Simulation summary

compound & case & functional & remark & doping-induced valence band edge shift (aligned at the host cores) [eV] & valence-band-edge spectral weight after doping [%] & fraction of the valence band edge state on zirconium [%] & doping-induced conduction band edge shift (aligned at the host cores) [eV] & Bloch character retained by the conduction band edge [%] & zirconium character of the conduction band edge [%] \\
\hline
2H-MoS2 (P63/mmc) with Zr on 12.5% of the Mo sites (2.3×10²¹ cm⁻³) & bulk layered crystal, periodic array of neutral dopants, at the undoped r2SCAN+rVV10 lattice, no spin-orbit coupling & LAK on r2SCAN+rVV10 geometries & not checked against measurements & 0.337 & 81 & 7.1 & 0.117 & 86 & 0.9 \\